DFT results

Task: estimate the r2SCAN+D3(BJ) result for the (001) surface of monoclinic HfO2 [P21/c] (7.9 Å film).
Answer: ionization energy 7.5 eV

Q: What does DFT-PBE give for a (0001) slab of K₃P [P6₃/mmc, hexagonal] (film thickness 15.2 Å)?
A: The ionization energy is 2.1 eV.

Q: What does PBE+D3(BJ) give for a sheet of Bi3SbTe6 [Cm] (1 layer)?
A: The ionization energy is 5.2 eV.

Task: estimate the optB88-vdW result for a two-dimensional structure of AlSe [C2/m, monoclinic] (thickness of 4 layers).
Answer: ionization energy 5.0 eV

Q: What does DFT-PBE give for a (010) slab of O₅Ta₂ [Pmmn, orthorhombic] (film thickness 13.1 Å)?
A: The ionization energy is 5.6 eV.

Q: What does r2SCAN+rVV10+SOC give for a two-dimensional structure of MoSTe [Cm, monoclinic] (thickness of 3 layers) (remark: doubtful)?
A: The ionization energy is 5.5 eV.

Q: What does DFT-PBEsol give for a (100) slab of IrSbTe [Pca2₁, orthorhombic] (film thickness 9.6 Å)?
A: The ionization energy is 4.8 eV.

Task: estimate the optB86b-vdW result for a two-dimensional structure of SSeW [C2/m, monoclinic] (thickness of 3 layers).
Answer: ionization energy 5.1 eV

Task: estimate the WC result for a (112̄0) slab of ordered Sc₀.₅Al₀.₅N [R3̄m, rhombohedral] (film thickness 9.1 Å).
Answer: ionization energy 3.6 eV

Task: estimate the WC result for substitutional Hf on the Zr site (Hf_Zr) (next to 4 S and 4 Se) in a sheet of S₂SeZr (substituted fraction x = 1/8) (remark: doubtful).
Answer: ionization energy 5.7 eV

Task: estimate the DFT (LDA) result for a two-dimensional structure of InTe [P6₃/mmc, hexagonal] (thickness of 3 layers).
Answer: ionization energy 5.1 eV

Task: estimate the DFT-PBEsol result for a (010) slab of PbS₂Sn [Amm2, orthorhombic] (film thickness 10.2 Å).
Answer: ionization energy 4.8 eV